DFT results

## Pb3Sn2S4Se in C2
LC-ωPBE results
calculated E_LUMO − E_HOMO: 4.268 eV